Calculated properties

Compound; Space group; Case; Theory; Result
WVSi2; Pmm2; +1.2% biaxial strain in the (010) plane; PW91; "density of states within about 0.2 eV of the Fermi level 0.620 states/eV per atom; mean Fermi velocity 3.423 10⁵ m/s"
HfSiO4; I-4m2; +1.5% biaxial strain in the (001) plane; LDA; strain normal to the (001) plane -1.404 %
NaYVO4; I4mm; -; PBE; energy of formation -2.63 eV/atom
Hf3FeAl2C; Fd-3m; -; PBE; net moment 0.02 μB/atom